Computed values

OH-covered a-SiO$_2$ with 4.1 OH sites per nm², reaction O-H* + O-PO(OMe)2* → (O)2PO(OMe)* + MeOH (later ligand exchange; following O-H* + PO(OMe)3 → O-PO(OMe)2* + MeOH; the grafted P is bonded to one O of the surface), 1.45 nm² surface cell by HSE06-D3(BJ)//r²SCAN+rVV10 (remark: r2SCAN+rVV10 missed its lab check on barriers; one patch of a glass that a learned potential made) → activation barrier 2.43 eV, reverse barrier (from the adsorbed products) 1.94 eV
hydroxylated MgO(111), with 13.1 bridging OH per nm², reaction O-H* + ZnEt2 → O-ZnEt* + C2H6 (first ligand exchange), 0.91 nm² surface cell by HSE06-D3(BJ)//r²SCAN+rVV10 (remark: r2SCAN+rVV10 missed its lab check on barriers) → activation barrier (from the adsorbed state) 0.74 eV, transition-state energy (relative to the separated reactants) -0.16 eV, reverse barrier (from the adsorbed products) 1.65 eV, overall barrier (largest rise from any state to a later one, desorption included) 0.74 eV
Ge(111), with one H on each top Ge atom, etch step (*Ge)SiH2F + HCl(g) → *GeH + SiH2ClF(g) (HCl breaking the last Si-Ge back bond), 1.25 nm² cell by HSE06-D3(BJ)//r²SCAN+rVV10 with a ωB97M-V cluster correction (remark: r2SCAN+rVV10 missed its lab check on barriers) → activation barrier (from the adsorbed state) 1.41 eV, transition-state energy (relative to the separated reactants) 1.18 eV, reverse barrier (from the adsorbed products) 2.07 eV, overall barrier (largest rise from any state to a later one, desorption included) 1.41 eV
H/Si(110) at a coverage of one H on each first-layer Si, reaction Si-H* + InMe3 → Si-InMe2* + CH4 (ligand exchange on a hydrogen-ended surface), 1.25 nm² surface cell by rev-vdW-DF2//r²SCAN+rVV10 (remark: not checked against measurements) → activation barrier (from the adsorbed state) 1.18 eV, transition-state energy (relative to the separated reactants) 0.72 eV, reverse barrier (from the adsorbed products) 2.02 eV, overall barrier (largest rise from any state to a later one, desorption included) 1.18 eV
otherwise unpassivated InN(10-10) surface, reaction H2(g) + Cl* → H* + HCl(g) (exchange with a surface group; the molecule's H atom bonds to the surface group's Cl atom, and the rest of the molecule stays on the surface) at a surface In atom, H adsorbed on a neighbouring N atom, 1.61 nm² slab cell by rev-vdW-DF2//r²SCAN+rVV10 (remark: not checked against measurements; the saddle may be that of another motion) → activation barrier (from the adsorbed state) 1.08 eV, transition-state energy (relative to the separated reactants) 0.97 eV, reverse barrier (from the adsorbed products) 0.02 eV, overall barrier (largest rise from any state to a later one, desorption included) 1.31 eV
clean (110)-oriented InP surface, reaction H2S(g) → SH* + H* (dissociative adsorption; SH goes to the In atom and H to the P atom) at two top atoms that face each other across a trough (bare In and bare P), 1.47 nm² surface cell by RPBE//r²SCAN+rVV10 (remark: r2SCAN+rVV10 missed its lab check on barriers) → activation barrier (from the adsorbed state) 0.20 eV, transition-state energy (relative to the separated reactants) -0.12 eV, reverse barrier 0.26 eV
otherwise H-covered Si(001)-2×1, with its top layer of Ge, reaction Ga(C2H5)2* → GaH(C2H5)* + C2H4(g) (β-hydride elimination; the group's β H atom goes to the Ga atom that bore the alkyl) at the two atoms of one dimer (Ge-Ga(C2H5)2 and Ge-H), 2.36 nm² surface cell by HSE06-D3(BJ)//r²SCAN+rVV10 with a ωB97M-V cluster correction (remark: not checked against measurements) → activation barrier 1.50 eV, reverse barrier (from the adsorbed products) 0.64 eV, overall barrier (largest rise from any state to a later one, desorption included) 1.50 eV
chlorinated m-HfO$_2$(-111) with 9.2 Cl/nm², ligand transfer Cl* + Htfac → tfac* + HCl (tfac = trifluoroacetylacetonate), which hands tfac to a top Hf atom (originally bonded to 4 O and 3 Cl), surface unit cell of 1.31 nm² by RPBE//r²SCAN+rVV10 (remark: r2SCAN+rVV10 missed its lab check on barriers; a higher saddle may lie on the way; a lower path may exist; includes the strain of a crowded layer) → activation barrier (from the adsorbed state) 1.75 eV, transition-state energy (relative to the separated reactants) 2.03 eV, overall barrier (largest rise from any state to a later one, desorption included) 2.03 eV
Si$_3$N$_4$ (amorphous, surface NH$_2$: 4.3 nm⁻², surface NH: 4.3 nm⁻²), etch step (*N)SiF3 + HCl(g) → *NH + SiClF3(g) (HCl breaking the last Si-N back bond; once the site has reacted with 2 HF), reacting Si initially has nearest neighbors F at 1.58, 1.58 and 1.58 Å and N at 1.67 Å and loses its bond to the one at 1.67 Å, 1.16 nm² cell by rev-vdW-DF2//r²SCAN+rVV10 (remark: r2SCAN+rVV10 missed its lab check on barriers; a higher saddle may lie on the way; a proton is already shared or passed in the adsorbed state; its edge-sharing tetrahedra may be unusually reactive; one patch of a glass that a learned potential made; one site of one small amorphous model; the surface is metastable, as it has a lower form) → activation barrier (from the adsorbed state) 1.39 eV, overall barrier (largest rise from any state to a later one, desorption included) 1.41 eV
a-Si:H (10% H, H$_{12}$Si$_{108}$ cell), reaction Si-H + CH3OH → Si-OCH3 + H2 of one molecule with one Si-H bond, at a 1.5 Å bond chosen as representative, where the Si under attack has one H neighbor at 1.50 Å and three Si at 2.38, 2.39 and 2.41 Å, and the leaving H is bound to 1 Si by r²SCAN on r²SCAN+rVV10 geometries (remark: barely checked against measurements; a learned potential made the glass; probably about 0.2 eV too low, to judge by coupled cluster on molecules) → activation barrier (from the molecule's lowest state beside the bond) 2.50 eV
fluorinated α-Al2O3(0001), with 15.3 F per nm², ligand transfer F* + SiFCl3 → Cl* + SiF2Cl2, which hands Cl to a top Al atom (originally bonded to 3 O and 3 F), 1.37 nm² cell by ωB97M-V//r²SCAN+rVV10 (remark: r2SCAN+rVV10 missed its lab check on barriers; a surface atom is also pulled from its site) → activation barrier (from the adsorbed state) 3.11 eV, transition-state energy (relative to the separated reactants) 2.79 eV, reverse barrier (from the adsorbed products) 1.05 eV, overall barrier (largest rise from any state to a later one, desorption included) 3.11 eV
silicon-rich amorphous SiN:H containing 13 at.% hydrogen (modeled as Si$_{52}$N$_{56}$H$_{16}$), reaction Si-Si + H2 → Si-H + H-Si of one molecule with one Si-Si bond, at the bond with the lowest TS energy found by r²SCAN on r²SCAN+rVV10 geometries (remark: barely checked against measurements; the glass is a bond-switching model; probably about 0.2 eV too low, to judge by coupled cluster on molecules) → activation barrier (from the molecule's lowest state beside the bond) 1.45 eV
m-ZrO$_2$(001) surface hydroxylated with 7.5 bridge-bonded OH per nm², reaction O-H* + AlCl3 → O-AlCl2* + HCl (first ligand exchange), surface cell area 1.07 nm² by rev-vdW-DF2//r²SCAN+rVV10 (remark: r2SCAN+rVV10 missed its lab check on barriers; a higher saddle may lie on the way; a lower path may exist) → activation barrier (from the adsorbed state) 0.84 eV, transition-state energy (relative to the separated reactants) -1.57 eV, reverse barrier (from an intermediate) 0.92 eV, overall barrier (largest rise from any state to a later one, desorption included) 0.84 eV
HfSiO$_4$ with an amorphous structure, reaction Si-O + H2S → Si-SH + H-O of one molecule with one Si-O bond, one reaction site chosen for a low transition state: 1.63 Å bond, attacked Si 4-fold coordinated by O, leaving O linked to 1 Si and 1 Hf at 121° from the bond by rev-vdW-DF2 on r²SCAN+rVV10 geometries (remark: barely checked against measurements; a learned potential made the glass; other bonds change too; probably about 0.2 eV too low, to judge by coupled cluster on molecules; the search is unsure in glasses with a metal; the highest of 2 saddles; includes the molecule's move from another atom, where it may react more easily) → activation barrier (from the molecule's lowest state beside the bond) 1.30 eV
MgF$_2$ (110), ligand transfer F* + HCOOH → HCOO* + HF, which hands HCOO to a top Mg atom (originally bonded to 5 F), surface unit cell of 1.58 nm² by ωB97M-V//r²SCAN+rVV10 (remark: r2SCAN+rVV10 missed its lab check on barriers; a lower path may exist) → activation barrier (from the adsorbed state) 1.15 eV, transition-state energy (relative to the separated reactants) -0.34 eV, reverse barrier (from the adsorbed products) 1.26 eV, overall barrier (largest rise from any state to a later one, desorption included) 1.17 eV
bare Al(111) surface, etch step CH3Cl(g) → CH3 (on 1 Al) + Cl (on 1 Al) (CH3Cl breaking its C-Cl bond), surface unit cell of 1.10 nm² by RPBE//r²SCAN+rVV10 (remark: not checked against measurements) → activation barrier (from the adsorbed state) 0.69 eV, transition-state energy (relative to the separated reactants) 0.78 eV, reverse barrier 2.00 eV, overall barrier (largest rise from any state to a later one) 0.78 eV
GaAs(110) surface without adsorbates, reaction Ga(CH3)3(g) → Ga(CH3)2* + CH3* (dissociative adsorption; Ga(CH3)2 goes to the Bi atom and CH3 to the Ga atom) at two bonded surface atoms (bare Ga and bare Bi), surface cell area 1.35 nm² by RPBE//r²SCAN+rVV10 (remark: r2SCAN+rVV10 missed its lab check on barriers; a barrierless path may exist) → activation barrier (largest rise from a minimum to a saddle) 0.19 eV, transition-state energy (relative to the separated reactants) 0.62 eV, reverse barrier 0.61 eV, overall barrier (largest rise from any state to a later one) 0.62 eV
LiF (100), ligand transfer F* + SiBr4 → Br* + SiFBr3, which hands Br to a top Li atom (originally bonded to 5 F), surface unit cell of 1.18 nm² by RPBE//r²SCAN+rVV10 (remark: r2SCAN+rVV10 missed its lab check on barriers; the saddle may be that of another motion) → activation barrier (from the adsorbed state) 1.03 eV, transition-state energy (relative to the separated reactants) 1.31 eV, reverse barrier (from the adsorbed products) 1.04 eV, overall barrier (largest rise from any state to a later one, desorption included) 1.31 eV
OH-covered a-InGaZnO$_4$ with 6.9 OH sites per nm², reaction O-H* + O-TiCl3* → (O)2TiCl2* + HCl (later ligand exchange; following O-H* + TiCl4 → O-TiCl3* + HCl; the grafted Ti is bonded to one O and one OH of the surface), 1.16 nm² surface cell by HSE06-D3(BJ)//r²SCAN+rVV10 (remark: r2SCAN+rVV10 missed its lab check on barriers; one patch of a glass that a learned potential made) → activation barrier 0.58 eV, reverse barrier (from the adsorbed products) 0.23 eV, overall barrier (largest rise from any state to a later one, desorption included) 0.77 eV
clean bixbyite-type In$_2$O$_3$(111), etch step *InBr + HBr(g) → *InBr-Br + H (on 1 O), where Br is shared with In (HBr splitting its H-Br bond; once the site has reacted with 1 HBr), 1.78 nm² supercell by r²SCAN+rVV10 (remark: not checked against measurements; no saddle was found) → activation barrier (from the start of the path) 0.00 eV